Simulation summary

We ran r2SCAN+rVV10 on R-3m RbSmSe2(0001) on F-43m InP(111)B and found that its interfacial dipole shift is -3.74 eV.